First-principles data

Q: What does r2SCAN+D4 give for the (100) facet of Al5P2As3 in C2 (4.4 Å thick)?
A: The surface energy is 1.74 J/m2.